Simulation summary

Compound & Symmetry & Theory & Remark & Result & observed \\
\hline
Cmce BaSiN2(010) on F-43m BP(110) & - & r²SCAN+rVV10 with HSE06 band edges & - & valence-band edge of the film above that of the substrate 0.568 eV; conduction-band edge of the film above that of the substrate 2.76 eV & - \\
calcite-type AlBO$_{3}$ & R$\bar{3}$c, #167 & r²SCAN & - & G 153 GPa; Young's modulus (Y) 375 GPa & - \\
Immm V3B4(110) on P212121 GeF2(011) & - & r²SCAN+rVV10 & - & shortest distance across the interface 1.79 angstrom; interface dipole barrier -0.719 eV & - \\
cadmium zinc selenide (CdZn$_{7}$Se$_{8}$) & F$\bar{4}$3m, #216 & r²SCAN & - & ρ$_{calc}$ 5.32 g/cc; energy relative to competing phases 12 meV atom⁻¹; cohesion energy 2.80 eV/atom & - \\
In$_{0.3125}$Ga$_{0.6875}$Sb/In$_{0.375}$Al$_{0.625}$Sb heterojunction, coherently strained to (001)-oriented InAs$_{0.375}$Sb$_{0.625}$ & - & HSE06+SOC & a layer has next to no gap & conduction-band edge of the second layer above that of the first layer 0.750 eV; valence-band edge of the first layer above that of the second layer 0.324 eV; calculated bandgap of the first layer 0.0412 eV; calculated bandgap of the second layer 1.12 eV & - \\
monoclinic strontium pyroborate (001) deposited on hexagonal tungsten disulfide (0001) & - & r²SCAN+rVV10 with HSE06 band edges & - & valence-band edge of the film above that of the substrate -1.19 eV; conduction-band edge of the film above that of the substrate 3.47 eV & - \\
zinc-blende BiGa & F$\bar{4}$3m, #216 & r²SCAN+rVV10 & - & ρ$_{calc}$ 7.34 g/cc; energy relative to competing phases 5 meV atom⁻¹; cohesion energy 2.78 eV/atom; DOS at E$_{F}$ 0.05 per eV per atom & - \\
copper (111)/polar orthorhombic hafnia-type zirconia (210) interface & - & r²SCAN+rVV10 & this method failed a lab check: a work of adhesion's change between two substrates & work of separation 1.06 J m⁻²; work of adhesion (capped at twice the metal surface energy) 1.06 J m⁻²; contact angle 115 ° & Cu on ZrO2: work of adhesion = 0.65 J/m² (liquid metal) \\
tetragonal strontium orthotitanate (001) with a cubic scandium monoselenide (100) overlayer, lattice match 2 & - & r²SCAN+rVV10 & - & shortest distance across the interface 1.88 angstrom; interface dipole barrier 1.66 eV & - \\
anti-bixbyite magnesium phosphide (110) deposited on cubic barium stannate (110) & - & r²SCAN+rVV10 with HSE06 band edges & - & valence-band edge of the film above that of the substrate 2.71 eV; conduction-band edge of the film above that of the substrate 2.36 eV & - \\
Im-3m V(110) on Pca21 ZrO2(110) & - & r²SCAN+rVV10 & - & shortest distance across the interface 1.93 angstrom; interface dipole barrier 2.41 eV & - \\
tetragonal copper indium sulfide (103) with a tetragonal silver aluminum sulfide (103) overlayer & - & r²SCAN+rVV10 & - & work of separation 1.78 J m⁻²; shortest distance across the interface 2.27 angstrom; interface dipole barrier 0.656 eV & - \\